ωB97M-V/SMD//B3LYP-D4 run on rupture of the silicon–carbon bond of the low-k organosilicate model compound SiF3-CH3 by the F⁻ anion in an aqueous medium, no further explicit waters, etchant at 1 mol/L, associative path (remark: this method missed its lab check; rough, as its top isn't a saddle; B3LYP-D4 and ωB97M-V disagree, so the saddle may be misplaced; with so few waters the barrier may be far off) finished: ΔΔG‡_solv (continuum model, 25 °C) = -22.6 kJ mol⁻¹, entropic barrier −TΔS‡ at 25 °C = -10.1 kJ mol⁻¹